First-principles data

## YSbO4 (P2/c)
DFT (r2SCAN) results
remark: doubtful: it includes the strain energy of another functional's geometry
formation energy per atom: -2.7 eV/atom

## Ge2Si (P-1), neutral Si-site vacancy (V(Si)) (next to 4 Ge), in the germanium-rich limit, using a cell of 24 atoms
DFT (r2SCAN) results
E_form: 2.6 eV

## (0001)-oriented phenacite-type Ge3N4 surface, film thickness 7.7 Å
DFT (LDA) results
EA: 5.4 eV

## W3S5Te (Cm), freestanding sheet, 1 monolayer
PBE+D3(BJ) results
reciprocal of the direction-averaged inverse hole effective mass: 0.487 m_e

## (100)-oriented Hf4AgCu surface (C2/m), film thickness 17.0 Å
DFT (LDA) results
workfunction: 3.6 eV

## (101)-oriented Cr2In surface (I4/mmm), film thickness 8.6 Å
r2SCAN+rVV10 results
workfunction: 3.8 eV

## Na3LiC2O6 (Cm)
DFT-PBEsol results
ε_∞ (isotropic average): 2.359
direction-averaged n(0): 1.536

## ScGaAl2N4 (Pm)
hybrid DFT (HSE06) results
calculated widest DOS gap near the Fermi level E_F: 4.519 eV
calculated highest occupied to lowest unoccupied eigenvalue gap: 4.519 eV

## Si3Ge2Sn (Imm2)
DFT-PBEsol results
remark: doubtful: it includes the strain energy of another functional's geometry
formation energy per atom: 0.1 eV/atom

## HfO2 (P42/nmc), (100) surface, 3.6 Å film
DFT-PBEsol results
EA: 2.3 eV
expt.: HfO2 (phase not stated): electron affinity = 2.5 eV

## PbMgSSe (R3m), (11-20) surface, 6.0 Å film
optB88-vdW results
EA: 3.8 eV

## W2S3Se (Pm), sheet, 1 layer
HSE06@PBE results
calculated bandgap energy: 2.3 eV